First-principles data

Calculations on Ag₈CuSn₂ (C2/m, no. 12) with HSE06 hybrid DFT yield a formation energy of 0.0 eV per atom.

Calculations on Ca₂PdCuAl₄ (Amm2, no. 38) with MACE-MPA-0 (machine-learned potential) yield a volume of 19 Å³ per atom.

Calculations on Pd substituting for Cu in SrPt₂CuGa (I4̄m2, no. 119) (1 in 5) with DFT (PBEsol) yield a substitution energy of 0.0 eV.

With HLE16, we obtain for an Ag₂MnCr₂S₆(0 1 0) slab (C2/m, no. 12) (10.2 Å film) a magnetic moment of 0.8 μB per atom.

Calculations on BiSbSe3 (Cm) with HSE06+D3 yield a volume of 29 Å³ per atom.

Calculations on a two-dimensional structure of ThSe₂Cl₂ (C2/m, no. 12) (3 layers) with r2SCAN+rVV10 yield a theoretical band gap of 1.5 eV.

Calculations on Cd substituting for Zn (site 1 of 2) in MgTiRh4Zn2 (P4/mmm) (1 in 8) with PET-MAD-S 1.6 (machine-learned potential) yield a substitution energy of 1.1 eV.

With r2SCAN meta-GGA, we obtain for Cr substituting for Y in Y₂C₃N₆ (P1̄, no. 2) (1 in 6) a net spin moment of the cell of 3 μB and a largest spin moment on one atom of 2.929 μB.